Calculated properties

At the r2SCAN+rVV10 level, a neutral N atom on C's site in H-saturated diamond(110) (1.07 nm² cell) (remark: a carrier lies partly on the slab's underside; its electronic state is in doubt; the deep dopant isn't neutral, so it depends on that reference) shows an average length of the bonds to the host lattice formed by nitrogen in the topmost atomic plane of 1.52 angstrom, an average nitrogen–host bond length (nitrogen in the second atomic layer) of 1.54 angstrom, a mean N–host bond distance with N in the 3rd atomic layer of 1.56 angstrom, an average bond length between N and its host neighbors in the fourth atomic layer of 1.56 angstrom and a mean length of the N atom's bonds to the host in the fifth atomic layer of 1.56 angstrom.